Simulation summary

* Hf1 Sb1 V1 [#139]: BEEF-vdW N(E) within ~0.2 eV of EF 0.578 states/eV per atom